Calculated properties

| crystal | symmetry | theory | bulk modulus [GPa] |
|---|---|---|---|
| AgLi2PS3Se | Cm, no. 8 | SevenNet-0 (machine-learned potential) | 29 |